Simulation summary

Task: estimate the r2SCAN+U result for orthorhombic perovskite yttrium orthocobaltite.
Answer: rms atomic displacement of yttrium per Cartesian direction at 0 K 0.034 Å, rms atomic displacement of cobalt per Cartesian direction at 0 K 0.033 Å and rms atomic displacement of oxygen per Cartesian direction at 0 K 0.051 Å

Task: estimate the r2SCAN+rVV10 result for Zn2SiTe4 (space group I-42m).
Answer: rms atomic displacement of zinc per Cartesian direction at 0 K 0.050 Å, rms atomic displacement of silicon per Cartesian direction at 0 K 0.051 Å and rms atomic displacement of tellurium per Cartesian direction at 0 K 0.041 Å

Task: estimate the r²SCAN result for CsCaN3O6 (space group R3).
Answer: rms atomic displacement of cesium per Cartesian direction at 0 K 0.048 Å, rms atomic displacement of calcium per Cartesian direction at 0 K 0.052 Å, rms atomic displacement of nitrogen per Cartesian direction at 0 K 0.070 Å and rms atomic displacement of oxygen per Cartesian direction at 0 K 0.079 Å

Task: estimate the r²SCAN result for Ba7GeB6O18 (space group R-3).
Answer: rms atomic displacement of barium per Cartesian direction at 0 K 0.039 Å, rms atomic displacement of germanium per Cartesian direction at 0 K 0.035 Å, rms atomic displacement of boron per Cartesian direction at 0 K 0.054 Å and rms atomic displacement of oxygen per Cartesian direction at 0 K 0.061 Å

Q: What does r²SCAN give for PbTi2O6 (space group C2/m)?
A: The rms atomic displacement of lead per Cartesian direction at 0 K is 0.031 Å, the rms atomic displacement of titanium per Cartesian direction at 0 K is 0.039 Å and the rms atomic displacement of oxygen per Cartesian direction at 0 K is 0.057 Å.

Task: estimate the r²SCAN result for BiSrSbO6 (space group P-31c).
Answer: rms atomic displacement of strontium per Cartesian direction at 0 K 0.042 Å, rms atomic displacement of bismuth per Cartesian direction at 0 K 0.029 Å, rms atomic displacement of antimony per Cartesian direction at 0 K 0.032 Å and rms atomic displacement of oxygen per Cartesian direction at 0 K 0.058 Å

Q: What does r²SCAN give for aluminate sodalite Al6Sr4O12Se?
A: The rms atomic displacement of strontium per Cartesian direction at 0 K is 0.045 Å, the rms atomic displacement of aluminum per Cartesian direction at 0 K is 0.044 Å, the rms atomic displacement of oxygen per Cartesian direction at 0 K is 0.062 Å and the rms atomic displacement of selenium per Cartesian direction at 0 K is 0.050 Å.

Q: What does r2SCAN+U give for GaAu2NiO6 (space group C2/c)?
A: The rms atomic displacement of nickel per Cartesian direction at 0 K is 0.036 Å, the rms atomic displacement of gold per Cartesian direction at 0 K is 0.027 Å, the rms atomic displacement of gallium per Cartesian direction at 0 K is 0.038 Å and the rms atomic displacement of oxygen per Cartesian direction at 0 K is 0.053 Å.